Ga4BAs3Sb2 (R3m) was studied in MACE-MPA-0 (machine-learned potential) (remark: without LO-TO splitting), where its highest zone-center phonon equals 449 cm-1.

Within SevenNet-0 (machine-learned potential), trigonal MgCd3SeTe3 (P3m1, #156) (remark: without LO-TO splitting) is found to have a highest zone-center phonon of 250 cm-1.

trigonal Zr3VIn2C2 (P3m1, #156) was studied in PBEsol (remark: without LO-TO splitting), where its highest zone-center phonon equals 608 cm-1.

monoclinic HfTi4MoN6 (C2/m, #12) was studied in PET-OMat-S (machine-learned potential) (remark: without LO-TO splitting), where its highest zone-center phonon equals 632 cm-1.

orthorhombic ZrMo2B4 (Immm, #71) was studied in SevenNet-0 (machine-learned potential) (remark: without LO-TO splitting), where its highest zone-center phonon equals 615 cm-1.

rhombohedral MgHf2Pt4Zn (R-3m, #166) was studied in PBEsol (remark: without LO-TO splitting), where its highest zone-center phonon equals 288 cm-1.

tetragonal Rh4Co (I4/m, #87) was studied in SevenNet-0 (machine-learned potential) (remark: without LO-TO splitting), where its highest zone-center phonon equals 211 cm-1.

Within PET-OMat-S (machine-learned potential), tetragonal Y3Fe2B2N3 (I4/mmm, #139) (remark: without LO-TO splitting) is found to have a highest zone-center phonon of 921 cm-1.

ScHfIrCu (F-43m) was studied in SevenNet-0 (machine-learned potential) (remark: without LO-TO splitting), where its highest zone-center phonon equals 163 cm-1.

tetragonal AgCu9 (P4/m, #83) was studied in SevenNet-l3i5 (machine-learned potential) (remark: without LO-TO splitting), where its highest zone-center phonon equals 250 cm-1.

tetragonal SrIrSi (P4/nmm, #129) was studied in MACE-MPA-0 (machine-learned potential) (remark: doubtful: it relaxed to a cell whose proportions differ from the given one's by over 8%; without LO-TO splitting), where its highest zone-center phonon equals 314 cm-1.

Within PET-MAD-S 1.6 (machine-learned potential), monoclinic aluminum vanadate (C2/m, #12) (remark: without LO-TO splitting) is found to have a highest zone-center phonon of 949 cm-1.